Calculated properties

crystal  case  theory  remark  result
bare Pt(111)  ordered monolayer of the sulfonic acid C8H18O3S (R-SO3H → RSO3* + ½ H2, R = octyl), 3.75 molecules per nm², 1 per cell  BEEF-vdW on rev-vdW-DF2 geometries  not checked against measurements  reaction energy per molecule (from the uncoated surface and the gas, negative if favourable) -0.59 eV; work function of the uncoated surface 5.92 eV
bare Rh(111)  ordered monolayer of the carboxylic acid C5H10O2 (R-COOH → RCOO* + ½ H2, R = butyl), 5.36 molecules per nm², 1 per cell  optB88-vdW on rev-vdW-DF2 geometries  not checked against measurements  reaction energy per molecule (from the uncoated surface and the gas, negative if favourable) -1.33 eV
bare Re(0001)  ordered monolayer of the carboxylic acid C9H18O2 (R-COOH → RCOO* + ½ H2, R = octyl), 4.36 molecules per nm², 2 per cell  optB88-vdW on rev-vdW-DF2 geometries  not checked against measurements  reaction energy per molecule (from the uncoated surface and the gas, negative if favourable) -2.40 eV
pristine Ni(111)  ordered monolayer of the phosphonic acid C12H24F3O3P (R-PO(OH)2 → RPO3H* + ½ H2, R = 12,12,12-trifluorododecyl), packing density 3.85 molecules/nm², 1 per supercell  rev-vdW-DF2  not checked against measurements  reaction energy per molecule (from the uncoated surface and the gas, negative if favourable) -2.28 eV; reaction energy per area (from the uncoated surface and the gas, negative if favourable) -8.8 eV/nm²; work function of the uncoated surface 5.37 eV